BiAsTe3 [P21/m] was studied in r2SCAN+rVV10 shifted to the HSE06 gap, where its refractive index at 589 nm for light polarized along b equals 4.73, its refractive index at 589 nm for light polarized almost perpendicular to the bc plane equals 5.45 and its index of refraction at 589 nm for light polarized 4° from the c-axis equals 6.23. KMnPuBr6 [P-31c, no. 163] was studied in r2SCAN+U+rVV10 shifted to the HSE06 gap, where its refractive index at 589 nm (E ⊥ c) equals 1.77 and its refractive index at 589 nm for light polarized along c equals 1.73. Sn3S2I2 [C2/m] was studied in r2SCAN+rVV10 shifted to the HSE06 gap, where its index of refraction at 589 nm for light polarized 7° from the c-axis equals 3.50, its refractive index at 589 nm for light polarized along b equals 3.80 and its refractive index at 589 nm for light polarized almost perpendicular to the bc plane equals 3.95. Ca4Bi2S [I4/mmm] was studied in r2SCAN+rVV10 shifted to the HSE06 gap, where its refractive index at 589 nm (E ⊥ c) equals 3.77 and its refractive index at 589 nm for light polarized along c equals 3.86. Within r2SCAN+rVV10 shifted to the HSE06 gap, CsYMnS3 [Cmcm, no. 63] is found to have a refractive index at 589 nm for light polarized along a of 2.30, a refractive index at 589 nm for light polarized along b of 2.12 and a refractive index at 589 nm for light polarized along c of 2.33. Within r2SCAN shifted to the HSE06 gap, Ag3RuO4 [P4122, no. 91] is found to have a refractive index at 589 nm (E ⊥ c) of 3.87 and a refractive index at 589 nm for light polarized along c of 3.73. CsZnCl3 [C2/m, no. 12] was studied in r2SCAN+rVV10 shifted to the HSE06 gap, where its index of refraction at 41° to the a-axis for a wavelength of 589 nm equals 1.67, its index of refraction at 589 nm for light polarized 40° from the c-axis equals 1.71 and its refractive index at 589 nm for light polarized along b equals 1.71. AgTcH2F8 [P-1, no. 2] was studied in r2SCAN+rVV10 shifted to the HSE06 gap, where its index of refraction at 589 nm for light polarized 22° from the c-axis equals 1.75, its index of refraction at 37° to the a-axis for a wavelength of 589 nm equals 2.28 and its 589 nm refractive index along an indicatrix axis inclined at 17° to b equals 2.62. C6H4BF3N2Se [P-1, no. 2] was studied in r2SCAN+rVV10 shifted to the HSE06 gap, where its 589 nm refractive index along an indicatrix axis inclined at 25° to b equals 1.53, its index of refraction at 589 nm for light polarized 33° from the c-axis equals 2.02 and its index of refraction at 52° to the a-axis for a wavelength of 589 nm equals 2.50. C18H6Mg3O12 [R-3, no. 148] was studied in r2SCAN+rVV10 shifted to the HSE06 gap, where its refractive index at 589 nm (E ⊥ c) equals 2.04 and its refractive index at 589 nm for light polarized along c equals 1.56. Within r2SCAN+rVV10 shifted to the HSE06 gap, RbTlRe2O8 [P-3m1, no. 164] is found to have a refractive index at 589 nm (E ⊥ c) of 1.83 and a refractive index at 589 nm for light polarized along c of 1.82. NiHfBr6 [P-31c, no. 163] was studied in r2SCAN+U+rVV10 shifted to the HSE06 gap, where its refractive index at 589 nm (E ⊥ c) equals 2.16 and its refractive index at 589 nm for light polarized along c equals 2.09. K2AlH4F [P4/mmm, no. 123] was studied in r2SCAN shifted to the HSE06 gap, where its refractive index at 589 nm (E ⊥ c) equals 1.61 and its refractive index at 589 nm for light polarized along c equals 1.53. Within r2SCAN shifted to the HSE06 gap, RbSrCuF6 [Imma] is found to have a refractive index at 589 nm for light polarized along a of 1.61, a refractive index at 589 nm for light polarized along b of 1.58 and a refractive index at 589 nm for light polarized along c of 1.60. Within r2SCAN+rVV10 shifted to the HSE06 gap, C14H16O [P-1, no. 2] is found to have a refractive index at 589 nm for light polarized almost perpendicular to the bc plane of 1.58, an index of refraction at 589 nm for light polarized 3° from the c-axis of 1.81 and a 589 nm refractive index along an indicatrix axis inclined at 7° to b of 1.87. Within r2SCAN+U shifted to the HSE06 gap, MgMn2Fe2(PO4)4 [P1, no. 1] is found to have an index of refraction at 39° to the a-axis for a wavelength of 589 nm of 1.69, a 589 nm refractive index along an indicatrix axis inclined at 34° to b of 1.80 and an index of refraction at 589 nm for light polarized 42° from the c-axis of 1.84.